LDA predicts that a neutral Co-site vacancy (site 1 of 2) in Co3NiSi8 in I4/mmm (24-atom supercell, elemental reference states) (remark: doubtful: it includes the strain energy of another functional's geometry) has a formation enthalpy of 3.07 eV.
SevenNet-l3i5+D3(BJ) (machine-learned potential) gives neutral interstitial Al in AlAsInP in Pmm2 (32-atom supercell, elemental reference states) a formation enthalpy of 2.06 eV.
PBE gives neutral Sn on the Zn site (site 2 of 2) in GeO6SnZn2 in R3 (40-atom supercell, elemental reference states) a formation enthalpy of 2.12 eV.
PBE predicts that a neutral F interstitial in t-tellurium (27-atom supercell, elemental reference states) (remark: doubtful) has a formation enthalpy of -1.41 eV.
LDA gives a neutral Se-site vacancy (site 1 of 2) in In4SSe2Te in P3m1 (32-atom supercell, elemental reference states) a formation enthalpy of 2.50 eV.
r2SCAN gives neutral Zn on the Au site in B2 AuZn in Pm-3m (in the gold-rich limit, using a cell of 32 atoms) a formation enthalpy of 0.93 eV.
PBEsol gives neutral Zn on the Si site in zinc silicon nitride in R3m (28-atom supercell, elemental reference states) a formation enthalpy of 1.87 eV.
r²SCAN+D3(BJ) gives a neutral Sb-site vacancy (site 3 of 3) in InSb3Te6 in Cm (30-atom supercell, elemental reference states) a formation enthalpy of 1.62 eV.
PBE+D3 predicts that a neutral Ga-on-As antisite in CuAu-I ordered InGaAs2 in P-4m2 (32-atom cell, from the pure elements) (remark: doubtful: it includes the strain energy of another functional's geometry) has a formation enthalpy of 1.76 eV.
r2SCAN predicts that a neutral Nb-site vacancy in BNbO4 in I41/amd (36-atom supercell, elemental reference states) (remark: doubtful: it includes the strain energy of another functional's geometry) has a formation enthalpy of 18.64 eV.
PET-OMat-S (machine-learned potential) gives a neutral Sb-site vacancy in trimagnesium diantimonide in C2/m ((10-10) biaxial strain ε = -2%, 30-atom cell, Mg-rich limit) a formation enthalpy of 1.11 eV.
LAK predicts that neutral interstitial Hf in Hf2NiSi8Ti in Pm (24-atom supercell, elemental reference states) (remark: doubtful: it includes the strain energy of another functional's geometry) has a formation enthalpy of 3.45 eV.